Relaxed structures from a DFT study of the step RuCp2 → Ru(C5H5)* + C5H5* on bare Mo(110)

They can include metastable forms, forms that only their symmetry keeps from distorting, and reference structures, such as a clean host or a free molecule. Many lattices were held, and may come from another functional. Learned potentials proposed many of the starting structures, and made any amorphous part.

A slab (10 C, 10 H, 64 Mo and 1 Ru atoms), relaxed in r2SCAN+rVV10 with the first 32 atoms held:
85
Lattice="10.8912 0 0 -3.6304 10.2683 0 0 0 21" pbc="T T F"
Mo 0.908 1.284 4.75
Mo 3.63 1.284 4.75
Mo 6.353 1.284 4.75
Mo 9.076 1.284 4.75
Mo 0 3.851 4.75
Mo 2.723 3.851 4.75
Mo 5.446 3.851 4.75
Mo 8.168 3.851 4.75
Mo -0.908 6.418 4.75
Mo 1.815 6.418 4.75
Mo 4.538 6.418 4.75
Mo 7.261 6.418 4.75
Mo -1.815 8.985 4.75
Mo 0.908 8.985 4.75
Mo 3.63 8.985 4.75
Mo 6.353 8.985 4.75
Mo 0 0 6.973
Mo 2.723 0 6.973
Mo 5.446 0 6.973
Mo 8.168 0 6.973
Mo -0.908 2.567 6.973
Mo 1.815 2.567 6.973
Mo 4.538 2.567 6.973
Mo 7.261 2.567 6.973
Mo -1.815 5.134 6.973
Mo 0.908 5.134 6.973
Mo 3.63 5.134 6.973
Mo 6.353 5.134 6.973
Mo -2.723 7.701 6.973
Mo 0 7.701 6.973
Mo 2.723 7.701 6.973
Mo 5.446 7.701 6.973
Mo 0.917 1.296 9.184
Mo 3.646 1.278 9.198
Mo 6.355 1.281 9.204
Mo 9.083 1.284 9.222
Mo 5.463 3.847 9.21
Mo 8.195 3.849 9.191
Mo 0.008 3.859 9.194
Mo 2.742 3.866 9.158
Mo -0.909 6.419 9.188
Mo 1.812 6.418 9.215
Mo 4.542 6.421 9.204
Mo 7.265 6.413 9.217
Mo -1.838 8.991 9.21
Mo 0.88 8.98 9.185
Mo 3.612 8.985 9.206
Mo 6.342 8.98 9.183
Mo 1.832 2.548 11.309
Mo -1.802 5.123 11.318
Mo 3.644 5.108 11.304
Mo 0.894 5.154 11.303
Mo 6.35 5.15 11.332
Mo -0.016 7.685 11.308
Mo 2.719 7.674 11.327
Mo 5.416 7.702 11.308
Mo 8.172 7.657 11.299
Mo 2.693 0.017 11.414
Mo -0.867 2.591 11.412
Mo 4.571 2.591 11.357
Mo 7.278 2.586 11.397
Mo 1.772 10.226 11.381
Mo 4.495 10.228 11.356
Mo 7.213 10.243 11.423
Ru 6.339 1.247 13.19
C 1.966 1.422 13.372
C 0.776 2.324 13.367
C 1.451 0.047 13.503
C -0.404 1.447 13.465
C 0.024 0.09 13.675
H 9.514 1.795 13.808
H 2.856 1.727 13.913
H 0.811 3.245 13.942
H -1.589 9.495 13.905
H 6.692 9.576 14.13
H 4.115 0.385 15.1
C 5.132 0.748 15.121
H 2.691 9.128 15.081
C 2.665 10.208 15.123
H 8.458 0.481 15.228
C 7.428 0.802 15.174
C 5.541 2.115 15.166
C 6.962 2.147 15.227
H 4.888 2.977 15.186
H 7.574 3.036 15.288

A slab (10 C, 10 H, 64 Mo and 1 Ru atoms), relaxed in rev-vdW-DF2 with the first 32 atoms held:
85
Lattice="10.8912 0 0 -3.6304 10.2683 0 0 0 21" pbc="T T F"
Mo 0.908 1.284 4.75
Mo 3.63 1.284 4.75
Mo 6.353 1.284 4.75
Mo 9.076 1.284 4.75
Mo 0 3.851 4.75
Mo 2.723 3.851 4.75
Mo 5.446 3.851 4.75
Mo 8.168 3.851 4.75
Mo -0.908 6.418 4.75
Mo 1.815 6.418 4.75
Mo 4.538 6.418 4.75
Mo 7.261 6.418 4.75
Mo -1.815 8.985 4.75
Mo 0.908 8.985 4.75
Mo 3.63 8.985 4.75
Mo 6.353 8.985 4.75
Mo 0 0 6.973
Mo 2.723 0 6.973
Mo 5.446 0 6.973
Mo 8.168 0 6.973
Mo -0.908 2.567 6.973
Mo 1.815 2.567 6.973
Mo 4.538 2.567 6.973
Mo 7.261 2.567 6.973
Mo -1.815 5.134 6.973
Mo 0.908 5.134 6.973
Mo 3.63 5.134 6.973
Mo 6.353 5.134 6.973
Mo -2.723 7.701 6.973
Mo 0 7.701 6.973
Mo 2.723 7.701 6.973
Mo 5.446 7.701 6.973
Mo 0.916 1.295 9.177
Mo 3.646 1.278 9.193
Mo 6.355 1.281 9.203
Mo 9.083 1.283 9.218
Mo 5.462 3.847 9.206
Mo 8.194 3.847 9.187
Mo 0.008 3.86 9.189
Mo 2.742 3.864 9.154
Mo -0.91 6.419 9.184
Mo 1.812 6.417 9.211
Mo 4.541 6.42 9.2
Mo 7.265 6.413 9.212
Mo -1.838 8.992 9.207
Mo 0.88 8.982 9.181
Mo 3.612 8.984 9.202
Mo 6.342 8.98 9.179
Mo 1.829 2.546 11.3
Mo 4.571 2.591 11.349
Mo -1.801 5.121 11.316
Mo 3.645 5.108 11.302
Mo 6.352 5.15 11.327
Mo 0.896 5.154 11.299
Mo -0.017 7.687 11.305
Mo 2.717 7.674 11.322
Mo 5.416 7.702 11.307
Mo 8.17 7.657 11.295
Mo 4.495 10.229 11.348
Mo 2.696 0.017 11.406
Mo -0.87 2.592 11.403
Mo 7.281 2.588 11.391
Mo 1.771 10.224 11.375
Mo 7.215 10.246 11.41
Ru 6.339 1.248 13.193
C 1.972 1.428 13.365
C 0.776 2.331 13.361
C 1.458 0.047 13.493
C -0.407 1.449 13.455
C 0.023 0.086 13.662
H 9.504 1.797 13.803
H 2.867 1.737 13.911
H 0.81 3.259 13.942
H -1.579 9.489 13.902
H 6.69 9.567 14.128
H 4.101 0.392 15.107
C 5.128 0.753 15.125
H 2.682 9.116 15.081
C 2.661 10.203 15.123
H 8.47 0.466 15.231
C 7.434 0.795 15.175
C 5.545 2.124 15.172
C 6.972 2.148 15.232
H 4.892 2.995 15.196
H 7.593 3.041 15.295

A slab (10 C, 10 H, 64 Mo and 1 Ru atoms), relaxed in PBEsol with the first 32 atoms held:
85
Lattice="10.8912 0 0 -3.6304 10.2683 0 0 0 21" pbc="T T F"
Mo 0.908 1.284 4.75
Mo 3.63 1.284 4.75
Mo 6.353 1.284 4.75
Mo 9.076 1.284 4.75
Mo 0 3.851 4.75
Mo 2.723 3.851 4.75
Mo 5.446 3.851 4.75
Mo 8.168 3.851 4.75
Mo -0.908 6.418 4.75
Mo 1.815 6.418 4.75
Mo 4.538 6.418 4.75
Mo 7.261 6.418 4.75
Mo -1.815 8.985 4.75
Mo 0.908 8.985 4.75
Mo 3.63 8.985 4.75
Mo 6.353 8.985 4.75
Mo 0 0 6.973
Mo 2.723 0 6.973
Mo 5.446 0 6.973
Mo 8.168 0 6.973
Mo -0.908 2.567 6.973
Mo 1.815 2.567 6.973
Mo 4.538 2.567 6.973
Mo 7.261 2.567 6.973
Mo -1.815 5.134 6.973
Mo 0.908 5.134 6.973
Mo 3.63 5.134 6.973
Mo 6.353 5.134 6.973
Mo -2.723 7.701 6.973
Mo 0 7.701 6.973
Mo 2.723 7.701 6.973
Mo 5.446 7.701 6.973
Mo 0.918 1.297 9.149
Mo 2.744 3.866 9.13
Mo 3.648 1.278 9.169
Mo 6.355 1.281 9.176
Mo 9.082 1.282 9.193
Mo 5.464 3.846 9.182
Mo 8.196 3.847 9.165
Mo 0.01 3.86 9.164
Mo -0.909 6.419 9.16
Mo 1.812 6.417 9.186
Mo 4.541 6.421 9.177
Mo 7.266 6.412 9.188
Mo -1.839 8.99 9.182
Mo 0.878 8.983 9.16
Mo 3.609 8.985 9.179
Mo 6.339 8.978 9.156
Mo 3.645 5.108 11.245
Mo 0.896 5.153 11.243
Mo -0.016 7.686 11.248
Mo 5.414 7.701 11.249
Mo 8.17 7.652 11.242
Mo 1.827 2.543 11.25
Mo 4.575 2.589 11.297
Mo 7.282 2.59 11.338
Mo -1.8 5.122 11.26
Mo 6.353 5.148 11.27
Mo 2.716 7.674 11.266
Mo 1.769 10.225 11.328
Mo 4.481 10.23 11.299
Mo 2.688 0.02 11.359
Mo -0.864 2.587 11.356
Mo 7.213 10.241 11.356
Ru 6.331 1.259 13.134
C -0.432 1.417 13.347
C 1.947 1.4 13.269
C 0.75 2.304 13.266
C 1.429 0.017 13.383
C -0.004 0.055 13.569
H 9.47 1.76 13.692
H 2.829 1.702 13.846
H -1.607 9.46 13.799
H 0.784 3.215 13.876
H 6.669 9.546 14.063
H 4.099 0.453 15.029
C 5.129 0.811 15.039
H 2.676 9.168 15.029
H 8.47 0.517 15.143
C 7.432 0.847 15.085
C 5.55 2.179 15.061
C 6.976 2.201 15.116
H 4.899 3.054 15.069
C 2.659 10.258 15.051
H 7.6 3.094 15.162
